First-principles data

compound  space group  system  method  remark  result
SrW<sub>x</sub>Cr<sub>1−x</sub>O<sub>4</sub> (x = 0.75)  No. 88  random-alloy phase  r2SCAN meta-GGA  -  enthalpy of formation -2.8 eV/atom
Hg(NO3)(OH)  P21/c  O vacancy, site 4e at 0.44 0.2 0.5  r2SCAN+rVV10 with HSE06 band edges  further charges may be stable  zero-phonon line (ZPL) for electron capture at q = +1 2.37 eV; Franck–Condon relaxation energy on electron trapping by the +1 charge state 1.31 eV; average vibrational quantum for electron capture by a centre of charge +1 95 meV; classical barrier for nonradiative electron capture in the +1 charge state 0.22 eV; luminescence band maximum for radiative capture of an electron by the defect with charge +1 1.07 eV; spectral width of the emission at room temperature (e⁻ capture, initial q = +1) 0.85 eV
Cd2SeS  P-4m2  N on Se's site  HSE06 hybrid DFT  further charges may be stable  ε(−/0) − E<sub>v</sub> 0.40 eV; E<sub>c</sub> − ε(−/0) 1.36 eV
monoclinic Mn<sub>2</sub>Au<sub>5</sub>  No. 12  (100) face, terminated by Au over Au and Mn  r2SCAN meta-GGA  -  magnetization integrated within the sphere around each topmost Mn atom 4.35 Bohr magnetons
monoclinic Zn<sub>3</sub>TeSe<sub>2</sub>  No. 9  Li incorporated on the Zn sublattice (Li<sub>Zn</sub>), site 4a at 0.02 0.24 0.5  r2SCAN+rVV10 with HSE06 band edges  -  ε(−/0) − E<sub>v</sub> 0.06 eV; E<sub>c</sub> − ε(−/0) 2.21 eV
monoclinic RbBiCr<sub>4</sub>O<sub>14</sub>  No. 14  Cr self-interstitial (Cr<sub>i</sub>)  r2SCAN with HSE06 band edges  further charges may be stable  ε(0/+) − E<sub>v</sub> 2.90 eV; E<sub>c</sub> − ε(0/+) 0.53 eV
trigonal Ba<sub>2</sub>MgIn<sub>6</sub>  No. 164  (10-11) face, terminated by 2 In over In  r2SCAN meta-GGA  -  work function φ 3.8 eV
monoclinic CaCuP<sub>2</sub>O<sub>7</sub>  No. 14  (001) face, terminated by O over Ca  r2SCAN meta-GGA  -  surface energy σ 0.8 J m-2
triclinic CaZrGeO<sub>5</sub>  No. 2  Li incorporated on the Ca sublattice (Li<sub>Ca</sub>)  DD-RSH-CAM  -  ε(−/0) − E<sub>v</sub> 2.69 eV; E<sub>c</sub> − ε(−/0) 4.63 eV
Na<sub>2</sub>MgSi<sub>5</sub>O<sub>12</sub> clinopyroxene  -  Mg-on-Si antisite (Mg<sub>Si</sub>), site 2f at 0.5 0.85 0.25  r2SCAN with HSE06 band edges  further charges may be stable  spectral width of the emission at room temperature (e⁻ capture, initial q = -1) 0.91 eV
MnCo4Ge6  I-42m  (101) surface, ending in Co over Ge  r2SCAN meta-GGA  -  work function φ 4.2 eV
orthorhombic Rb<sub>2</sub>Pd<sub>3</sub>Se<sub>4</sub>  No. 70  N incorporated on the Se sublattice (N<sub>Se</sub>), in the growth that favours it most  r2SCAN+rVV10 with HSE06 band edges  -  formation energy for E<sub>F</sub> in the middle of the band gap 3.19 eV
(Ti<sub>x</sub>Cr<sub>1−x</sub>)<sub>2</sub>AlC (x = 0.25)  No. 194  random-alloy phase  r2SCAN meta-GGA  -  enthalpy of formation -0.3 eV/atom
marcasite chromium diantimonide  -  (110) face, terminated by Sb over Sb and 2 Cr  r2SCAN meta-GGA  -  work function φ 4.7 eV
Ba5Si2N6  P212121  Co on Si's site, site 4a at 0.19 0.63 0.81  r2SCAN with HSE06 band edges  further charges may be stable  ε(2−/−) − E<sub>v</sub> 2.19 eV; E<sub>c</sub> − ε(2−/−) 0.28 eV
monoclinic digallium tritelluride (Ga<sub>2</sub>Te<sub>3</sub>)  No. 9  Mn incorporated on the Ga sublattice (Mn<sub>Ga</sub>), site 4a at 0 0.09 0  r2SCAN+rVV10 with HSE06 band edges  further charges may be stable  number of unpaired electrons in the 0 charge state 4; number of unpaired electrons in the -1 charge state 5